Calculated properties

Formula; Case; Functional; Remark; Result
GaN–a-Si₀.₈Pr₀.₂O₁.₉ interface; -; r²SCAN with hybrid band edges; "a learned potential made the glass; 4f levels left out"; valence band discontinuity ΔE_v (positive if higher in GaN) 1.766 eV
hexagonal TaB₂(10-11) on a B1 MgO(100) substrate; -; r²SCAN+rVV10; -; "minimum atom–atom distance between film and substrate 2.40 Å; interface dipole Δ 1.75 eV"
TiGe₂/CdS(10-10); -; r²SCAN with HSE06 band edges; "this method failed a lab check: a barrier's change between two contacts on one III–V crystal; this method failed a lab check: a barrier's change between two nitrides or other such compounds on Si or Ge"; "electron barrier height 0.23 eV; hole barrier height 1.94 eV"
WSi₂(110)/Si(111) interface with Se substituted for Si; areal density 1.95 × 10¹⁴ cm⁻²; r²SCAN; "a lone dopant may differ; an idealized interface; this method failed its lab check"; "electron injection barrier at the contact 0.26 eV; Φ_Bp 0.52 eV"
Cu(111) on Si2N2O(110) (sinoite structure); -; r²SCAN+rVV10; -; interlayer distance at the interface 1.82 Å
Mn substituting for Al, Ga or In at the In₀.₅Al₀.₅As/In₀.₅Ga₀.₅As(001) interface; areal density 1.44 × 10¹⁴ cm⁻²; HSE06; -; "energy at the Ga site in bulk In₀.₅Ga₀.₅As relative to the main interface site -0.02 eV; E(Ga site, 4th atomic layer of In₀.₅Ga₀.₅As) − E(main interface site) 0.00 eV; solute energy relative to the main interface site (substituted for Ga, second atomic layer on the In₀.₅Ga₀.₅As side) 0.00 eV; energy at the Al site in bulk In₀.₅Al₀.₅As relative to the main interface site 0.07 eV"
Sr₀.₅Pb₀.₅ZrO₃–SrHfO₃ heterointerface on a (001) PbZr₀.₅Hf₀.₅O₃ substrate; -; a dielectric-dependent hybrid + SOC; this method failed a lab check: barrier for electrons; conduction band discontinuity ΔE_c (positive if higher in SrHfO₃) 0.832 eV
cubic InSb(110) on an orthorhombic LiC(101) substrate; -; r²SCAN+rVV10; -; "W_sep 0.19 J m⁻²; minimum atom–atom distance between film and substrate 2.97 Å; interface dipole Δ -0.01 eV"
MgY/4H-SiC(000-1); -; r²SCAN; -; energy per unit interface area 0.84 J m⁻²
cubic RbAu(110) on a rhombohedral MoS₂(0001) substrate; -; r²SCAN+rVV10; -; "W_sep 0.40 J m⁻²; minimum atom–atom distance between film and substrate 3.32 Å; interface dipole Δ -1.56 eV"
Pm-3m SrTiO3(110) on C2/m MgV2O6(001); -; r²SCAN+rVV10 with HSE06 band edges; -; "valence band discontinuity ΔE_v (positive if higher in SrTiO₃) 0.38 eV; conduction band discontinuity ΔE_c (positive if higher in SrTiO₃) -0.26 eV"
Ge(001)–a-SiO₂ interface; -; r²SCAN with dielectric-dependent hybrid r²SCAN band edges; "a learned potential made the glass; this method missed its lab check"; "valence band discontinuity ΔE_v (positive if higher in Ge) 4.90 eV; CBM of SiO₂ above the VBM of Ge 4.77 eV"